First-principles data

Compound & Functional & Remark & Result \\
\hline
gas-phase reaction Si(NMe2)3(OH) → Si(NMe2)2(OH) + NMe2 & ωB97M(2)//PBE0-D3(BJ) & not checked against measurements & BDE_298 422.8 kJ mol⁻¹ \\
gas-phase reaction ZrCl3(OEt) → ZrCl3 + OEt & ωB97M-V//PBE0-D3(BJ) & not checked against measurements & BDE_298 480.6 kJ mol⁻¹; free energy change ΔG for the reaction at 298 K, 1 bar 428 kJ mol⁻¹; free energy change ΔG for the reaction at 500 K, 1 bar 391 kJ mol⁻¹; free energy change ΔG for the reaction at 700 K, 1 bar 354 kJ mol⁻¹ \\